Calculated properties

## ferroelectric orthorhombic hafnium oxide, $\mathrm{S_{O}}$ center, on the 4a site with 3 Hf + 1 O neighbours at a mean 2.21 Å
DD-RSH-CAM results
transition level above valence band (+4/+2): 2.00 eV
transition level below conduction band (+4/+2): 5.10 eV
transition level above valence band (+2/0): 2.60 eV
transition level below conduction band (+2/0): 4.50 eV

## 3C-silicon carbide, $\mathrm{B_{Si}}$ center
hybrid DFT (HSE06) results
remark: may be too deep; not checked against measurements
transition level above valence band (0/-1): 0.41 eV
transition level below conduction band (0/-1): 1.82 eV
experimental value: SiC (3C, F-43m): defect level above the valence band 735 meV (for B, acceptor, cubic site, photoluminescence), defect level above the valence band 0.7 eV (for B, acceptor)

## InGaZnO$_{4}$ (IGZO) (space group P2/m), vanadium atom occupying a gallium lattice site, with its cations ordered, net spin 0 μB at charge +2 and 1 μB at charge +1
DD-r2SCAN results
transition level above valence band (+2/+1): 1.83 eV
transition level below conduction band (+2/+1): 2.25 eV

## t-zirconia, vanadium atom occupying a zirconium lattice site
DD-RSH-CAM results
remark: not converged with the cell's size; less sure for a partly filled d or f shell; this method missed its lab check
transition level above valence band (-2/-3): 6.19 eV
transition level below conduction band (-2/-3): 0.47 eV

## a vacancy of Te beside a vacancy of Te in the same plane in free-standing monolayer 2H-MoTe2
hybrid DFT (HSE06) results
remark: the defect holds the carrier little better than the perfect sheet does; a charge is only barely stable; such values missed their lab check
transition level above valence band (-1/-2): 1.48 eV
transition level below conduction band (-1/-2): 0.09 eV
transition level relative to the vacuum level (-1/-2): -3.74 eV

## monoclinic gallium oxide, $\mathrm{V_{Ga}}$ center, on the Ga site with 4 O neighbours at a mean 1.84 Å, net spin 3 μB at charge +2 and 2 μB at charge +1
DFT (r2SCAN) results
remark: the same atoms are lower as another defect; the spin is unsure; one charge would lose its carrier to a band; this method missed its lab check
transition level above valence band (+2/+1): -0.01 eV
transition level below conduction band (+2/+1): 3.03 eV

## interstitial Ge solute atom in hydrogenated amorphous silicon carbonitride SiCN:H (39% H), mean over cells' lowest sites
DD-PBE0 on r2SCAN geometries results
remark: not checked against measurements; the glass is a bond-switching model
transition level above valence band (+2/0): 1.83 eV

## BN (space group F-43m, No. 216), B-site Zn, ground-state configuration in each charge state
DFT (r2SCAN) results
remark: one charge would lose its carrier to a band; not checked against measurements
transition level above valence band (+1/0): -0.14 eV
pressure coefficient of the transition level's height above the valence band (+1/0): 0 meV/GPa
pressure coefficient of the transition level's depth below the conduction band (+1/0): 3 meV/GPa

## α-silicon nitride, $\mathrm{Ag_{Si}}$ center, on the 6c site with 4 N neighbours at a mean 1.74 Å
hybrid DFT (HSE06) results
remark: less sure for a partly filled d or f shell; the host's gap may be too narrow
transition level above valence band (-2/-3): 3.42 eV
transition level below conduction band (-2/-3): 2.71 eV

## diamond cubic Si (space group Fd-3m), interstitial Ge, net spin 0 μB at charge 0 and 1 μB at charge -1
DD-r2SCAN results
transition level above valence band (0/-1): 1.07 eV
transition level below conduction band (0/-1): 0.07 eV

## zinc-blende BP (space group F-43m), interstitial Mo
G0W0 from r2SCAN + r2SCAN relaxation energies results
remark: a lower state may be missing; less sure for a partly filled d or f shell; a charge may not be stable; an unsure finite-size correction; not converged with the cell's size; not checked against measurements
transition level above valence band (+2/+1): 0.16 eV

## cristobalite-like germanium diselenide (space group I$\bar{4}$2d), $\mathrm{Cl_{i}}$ center
r2SCAN+rVV10 with HSE06 band edges results
remark: a lower state may be missing
transition level above valence band (+1/-1): 1.40 eV
transition level below conduction band (+1/-1): 0.98 eV

## interstitial Mo inside the layer in free-standing monolayer MoS2 (2H) under 2% biaxial compression
r2SCAN+rVV10 results
remark: the same atoms are lower as another defect; such values missed their lab check
transition level above valence band (+1/0): 0.13 eV
transition level below conduction band (+1/0): 1.90 eV
transition level relative to the vacuum level (+1/0): -5.98 eV
transition level above valence band (0/-1): 2.06 eV
transition level below conduction band (0/-1): -0.03 eV
transition level relative to the vacuum level (0/-1): -4.04 eV

## cubic perovskite strontium titanate, $\mathrm{Si_{Sr}}$ center
r2SCAN with HSE06 band edges results
remark: the perfect host is probably unstable at 0 K; the host's gap is unsure
transition level above valence band (+2/0): 3.18 eV
transition level below conduction band (+2/0): 0.15 eV